{"compound": "SiO2 on the {0001} faces of 4H-SiC", "system": "C atom (bonded to 1 H at 1.08 Å and 3 Si at 1.86 to 1.88 Å; bonded to the added H; 3.9 Å into the 4H-SiC from the interface at the Si face (0001) of 4H-SiC) (the lower in binding energy of 2 such) at a Si vacancy with added 4 H (charge 0; 3.2 Å into the 4H-SiC from the interface at the Si face (0001) of 4H-SiC) in a stack", "method": "HSE06 hybrid DFT", "remark": "one small model of the interface", "q_IAO(C) in the ground state [e]": -0.98}